{"formula": "digallium trisulfide", "sg": "Cmc2_1", "case": "(110) surface plane", "xc": "r2SCAN", "surface energy [J/m²]": 0.3}